- NbSnSrN₃ [Pnma]: r²SCAN calculated band-gap energy 1.4 eV
- ZnSi₂Bi₂ [P1]: r2SCAN+rVV10 total magnetic moment per atom 0.0 μB per atom
- TaY₂S₅ [R3̄m]: r2SCAN+rVV10 (remark: the magnetic order is undecided) largest site-resolved magnetic moment 0.59 μB, magnetization 0.06 T, magnitude of the spin polarization at the Fermi level 100 %, energy gain of the FM state over the most stable alternative spin configuration 0.0 meV per magnetic atom
- Cr3Co6NiH10 [C2/m]: r²SCAN bulk modulus B0 142 GPa
- Be₃Mn [I4/mmm]: r²SCAN energy above the convex hull of competing phases 100 meV per atom
- Sc₂Ge₂Te₅ [P2₁/m]: r2SCAN+rVV10 density 5.49 g/cc, energy above the convex hull of competing phases 17 meV per atom, cohesive energy 4.04 eV/atom
- Al₃Ti₅Ba [P4/mmm]: r²SCAN cell volume per atom 21 Å^3/atom
- Cu3Pt2AlIr6S16 [I-42m]: HSE calculated band-gap energy 1.5 eV